Cl6In2RbY in R3, neutral In monovacancy (site 1 of 2), 30-atom cell
functional: DFT (r2SCAN)
net spin magnetization integrated over the cell: 1 μ_B
maximum spin magnetic moment on a single atom: 0.209 μ_B

Al8C3N4 in R-3m, Cl incorporated on the N sublattice (site 2 of 2), 1 in 12
functional: r²SCAN+D4
substitution energy E_sub: 5.53 eV

Au2NiZn3, (101)-oriented film, about 9 Å thick (on the ordered crystal's own axes), with Ag for the outermost Au
functional: DFT (PBEsol)
calculated VBM–CBM gap: 0.00 eV

AgO2Rb2STl3 in Pmm2
functional: DFT (PBEsol)
remark: doubtful: the gap is so narrow that the bands may be crossed or inverted
calculated VBM–CBM gap: 0.09 eV

HfMo2N3 in P6322, (10-10) surface, 8.7 Å film
functional: WC
remark: doubtful: the differences between the cells may be largely numerical noise or rounding
E_vac − EF: 3.17 eV

NiSi4Ta2Ti in Pmm2
functional: DFT (PBEsol)
density of states N(E) averaged over approximately EF ± 0.4 eV: 0.613 states/eV per atom

BiGaSr in Pnma, (010) surface, 9.7 Å film
functional: DFT (r2SCAN)
remark: doubtful: the gap is so narrow that the bands may be crossed or inverted
calculated VBM–CBM gap: 0.08 eV

β-NOTa, Hf incorporated on the Ta sublattice, 1 in 8
functional: PET-OMat-S (machine-learned potential)
substitution energy E_sub: -0.59 eV

Sb6S4Se2Te3, neutral S-on-Se antisite (3-fold site) in a sheet, 30-atom cell, from the pure elements
functional: PET-OMat-S (machine-learned potential)
energy of formation: 0.09 eV

SrLaCu2As2 in P-3m1, neutral Xe interstitial, 24-atom cell, from the pure elements
functional: DFT (PBEsol)
energy of formation: 6.38 eV

BaO6OsTe in P312
functional: MVS
maximum spin magnetic moment on a single atom: 1.549 μ_B

Cu2LiS4Ta in P-42m
functional: DFT (PBEsol)
compression modulus: 27 GPa

Ti4AgAl5 in P4/mmm
functional: DFT (PBEsol)
lowest zone-center optical phonon frequency (negative if imaginary): 64.80 cm⁻¹

PS2Zr2 in R-3m, ultrathin sheet, 1 layer
functional: r²SCAN+D3(BJ)
nearest-neighbor distance averaged over all atoms: 2.579 Å
distance between the outermost atomic planes: 6.006 Å
lattice parameter a: 3.679 Å

Sr2Pt4Ga3Sb in P-4m2, neutral Sb-on-Ga antisite (4-fold site), 30-atom cell
functional: DFT (r2SCAN)
density of states N(E) averaged over approximately EF ± 0.4 eV: 0.378 states/eV per atom

AlPt4Sc2Si3 in P-4m2, neutral Sc-on-Pt antisite (site 3 of 3), 40-atom cell, from the pure elements
functional: DFT (r2SCAN)
energy of formation: 3.79 eV

La2RhPtZn4 in Amm2, neutral Pt vacancy, 32-atom cell
functional: DFT (r2SCAN)
density of states N(E) averaged over approximately EF ± 0.4 eV: 0.454 states/eV per atom

Al3Fe4Hf4InIr2Rh2 in Fmm2
functional: rev-vdW-DF2
remark: doubtful: it includes the strain energy of another functional's geometry
formation enthalpy: -0.68 eV atom⁻¹

Cr3Si-type Nb3Pt, W incorporated on the Nb sublattice, 1 in 24
functional: MS-PBEl
remark: doubtful: it includes the strain energy of another functional's geometry
substitution energy E_sub: 0.64 eV

CaO4Ti2 in Cmcm, Bi incorporated on the Ca sublattice, 1 in 6
functional: DFT (r2SCAN)
density of states N(E) averaged over approximately EF ± 0.4 eV: 0.434 states/eV per atom

CoIr2Mn3Si6 in C2/m
functional: DFT (PBEsol)
volume: 11.4 Å^3/atom

Al2MoTi3 in P-3m1
functional: MACE-MPA-0 (machine-learned potential)
compression modulus: 145 GPa

AlGaInSb3 in P2, Tl incorporated on the Ga sublattice, 1 in 4
functional: vdW-DF-cx
calculated HOMO-LUMO gap: 0.077 eV

YBiO4 in P2/c
functional: mTASK
electron band mass: 0.49 m_0